First-principles data

| Compound | Case | Theory | Remark | Result |
|---|---|---|---|---|
| near-interfacial O_i defect in an a-Al₂O₃/a-In₃GaZn₂O₈ stack | 1.4 Å into the amorphous Al2O3 from interface 2, bonded to 1 Al + 2 O at charge +2, bonded to 3 Al + 1 In at charge -2 | TASK | one site in one model; the glass itself may hold the carrier; includes a wider rearrangement of the stack; the same calculation in HSE06 missed its lab check | 0/-2 trap level above the valence band edge of amorphous In₃GaZn₂O₈ 0.45 eV |
| substitutional Zn on an Hf site near the amorphous HfO₂/amorphous In₃GaZn₂O₈ interface | 5.8 Å into the amorphous HfO2 from interface 2, at a site bonded to 6 O | HSE06 | one site in one model; a metastable level; involves a charge at which the stack's own anions bond to each other; this method missed its lab check | 0/-1 trap level above the valence band edge of amorphous In₃GaZn₂O₈ 1.42 eV; trap depth below the conduction band of amorphous In₃GaZn₂O₈, 0/-1 transition 0.84 eV; 0/-1 trap level above the valence band edge of amorphous HfO₂ 1.33 eV; trap depth below the conduction band of amorphous HfO₂, 0/-1 transition 4.23 eV |